Calculated properties

1. SrB2S4 [Cccm]: r²SCAN avg. on-site spring constant k of Sr 71 N/m, avg. on-site spring constant k of B 247 N/m, avg. on-site spring constant k of S 184 N/m
2. M-type LuTaO4 [C2/c]: r²SCAN avg. on-site spring constant k of Lu 217 N/m, avg. on-site spring constant k of Ta 619 N/m, avg. on-site spring constant k of O 239 N/m
3. Fe2Na2OSe2 [I4/mmm]: r²SCAN avg. on-site spring constant k of Na 39 N/m, avg. on-site spring constant k of Fe 92 N/m, avg. on-site spring constant k of O 126 N/m, avg. on-site spring constant k of Se 85 N/m
4. MnZrSi [Pnma]: r²SCAN avg. on-site spring constant k of Zr 181 N/m, avg. on-site spring constant k of Mn 151 N/m, avg. on-site spring constant k of Si 179 N/m